Formula & Space group & Functional & Remark & E_form [eV atom⁻¹] \\
\hline
HfRu2Ga & P4/mmm, no. 123 & r2SCAN & - & -0.65 \\
Zn4S2SeTe & P4mm, no. 99 & SCAN & - & -0.47 \\
ZrTi2AlB & P4/mmm & MS-B86bl & - & -0.38 \\
Cd3Zn2STe4 & Cm, no. 8 & r2SCAN+SOC & doubtful: it includes the strain energy of another functional's geometry & -0.60 \\
Ba2SrCaTa2O9 & P-3m1, no. 164 & OFR2 & - & -3.16 \\
Sr2IrAuC & P4/mmm & MS0 & doubtful: it includes the strain energy of another functional's geometry & -0.30 \\
Sc2AsPO6 & R3m, no. 160 & r2SCAN+D3(BJ) & - & -2.66 \\
SrAg4 & I4/mmm, no. 139 & r2SCAN & - & -0.12 \\
Au2In2SnSb & P-4m2, no. 115 & r2SCAN & - & -0.13 \\
Co2NiGe2 & R3m, no. 160 & RPA@PBEsol & doubtful: it includes the strain energy of another functional's geometry & -0.01 \\
GaAlAsSb & Pmm2, no. 25 & OFR2 & - & -0.30 \\
Cs2Pb2I5Br & Amm2 & r2SCAN & - & -1.38 \\
CdScAlSe3Te & P1, no. 1 & r2SCAN & - & -1.07 \\
CaTiPt2In & I-4m2, no. 119 & r2SCAN & - & -0.82 \\
Ru2CuNi & Pmm2, no. 25 & PBEsol & - & 0.14 \\
Rh3Cu & P4/mmm & r2SCAN & - & 0.04 \\